Simulation summary

DFT-HSE06 gives the (11-20) surface of Zr3TiAs4 (P3m1) (7.5 Å film) a work function of 4.1 eV.
optB88-vdW predicts that W-site Sb (site 3 of 3) in W3MoS2Te6 (Pmm2) (substituted fraction x = 1/6) (remark: doubtful: it includes the strain energy of another functional's geometry) has a substitution energy E_sub of 2.4 eV.
DFT-r2SCAN gives TaV2Si6 (C222) a formation enthalpy of -0.4 eV/atom.
PET-OMat-S (machine-learned potential) predicts that MnFe5Sn2 (Amm2) has a bulk modulus B of 107 GPa.
DFT-PBEsol predicts that a neutral Ga vacancy (site 6 of 6) in Ga3AlP4 (P3m1) (48-atom simulation cell) has a theoretical energy gap between occupied and unoccupied states of 0.000 eV.
DFT-r2SCAN gives Y substituting for Tb in TbCu4In (F-43m) (1 in 4) a density of states N(E) averaged over approximately E_F ± 0.4 eV of 0.267 states/eV per atom, a spin polarisation near the Fermi level of -39.12 %, a total spin moment per cell of 18.04 Bohr magnetons and a maximum local spin moment of 5.850 Bohr magnetons.
PBEsol+D3(BJ) gives Sn3SiSe8 (C222) (remark: doubtful: the gap is so narrow that the bands may be crossed or inverted) a theoretical E_gap of 0.1 eV.
DFT-r2SCAN gives Sn-site Cr in a sheet of WSnS4 (substituted fraction x = 1/6) a work function of 6.0 eV.
rev-vdW-DF2 gives Ti-site Hf (site 1 of 4) in Ti2Pt2GeSi (R3m) (8.33% Hf-doped) a theoretical max. energy gap near E_F of 1.002 eV and a theoretical energy gap between occupied and unoccupied states of 1.002 eV.
DFT-PBEsol predicts that HgGeF6 (R-3) has a theoretical max. energy gap near E_F of 2.690 eV and a theoretical energy gap between occupied and unoccupied states of 2.690 eV.
PBEsol+DMFT gives a neutral Os vacancy in NbOsSb (F-43m) (24-atom simulation cell) a largest long-lived d-shell local moment in the paramagnetic state of 0.197 Bohr magnetons and a maximum instantaneous local moment of a d shell of 1.726 Bohr magnetons.
DFT-HSE06 predicts that In-site Sn in LaPd6In (P4/mmm) (substituted fraction x = 1/4) (remark: doubtful: it includes the strain energy of another functional's geometry) has a substitution energy E_sub of -0.3 eV.
WC predicts that InGa2 (Fd-3m) (remark: doubtful) has a density of states N(E) averaged over approximately E_F ± 0.4 eV of 0.466 states/eV per atom.
TM predicts that ScCoZn (P31m) has a density of states N(E) averaged over approximately E_F ± 0.4 eV of 0.777 states/eV per atom.
DFT-HSE06 predicts that a film with its surfaces parallel to the (11-20) planes of MgZn2P2 (film thickness ~8 Å, plane indexed on the ordered lattice, Be replacing the outermost Zn atoms) has a valence band maximum below the vacuum level of 5.4 eV.
r2SCAN+rVV10 predicts that the (100) Pd6ZnSi surface (I4/mmm) (10.1-Å-thick slab) has a work function of 5.0 eV.
SOGGA gives MnCoZn2 (I4/mmm) a total magnetic moment per atom of 1.1 μ_B/atom.
DFT-r2SCAN predicts that the (11-20) CaYPd4Al2 surface (P-6m2) (6.5-Å-thick slab) has a specific surface energy of 1.3 J m⁻².
v2-sregTM gives a film with its surfaces parallel to the (101) planes of Fe3Pt2Pd (~10 Å thick ({301} of the parent tetragonal lattice)) a work function of 4.6 eV.
DFT-r2SCAN gives the (100) BaLaS2F surface (P4/nmm) (6.3-Å-thick slab) a valence band maximum below the vacuum level of 4.2 eV.
DFT-HSE06 predicts that NbW3Rh4Ni8 (I4/mmm) has a density of states N(E) averaged over approximately E_F ± 0.4 eV of 0.723 states/eV per atom and a mixing energy relative to WRhNi2 and NbRhNi2 in the P4/mmm structure of 4.816 meV per atom.
PBEsol+D3(BJ) gives the (11-20) Pb2CGe surface (R3m) (4.0-Å-thick slab) a CBM depth below vacuum of 4.0 eV.
DFT-r2SCAN gives Ge-site As (next to 2 Ge, 3 Mo, 3 Si and 2 W) in WMoSiGe3 (Amm2) (substituted fraction x = 1/18) a density of states N(E) averaged over approximately E_F ± 0.4 eV of 0.193 states/eV per atom.
DFT-r2SCAN gives KLa2MnO5 (Immm) a crystal density of 5.437 g/cm³, an average distance from each atom to its closest neighbor of 2.247 Å, a unit-cell edge length a of 3.913 Å, a b of 6.168 Å, a cell parameter along the c axis of 11.44 Å and a La–neighbour distance averaged over the 7 closest atoms of 2.474 Å.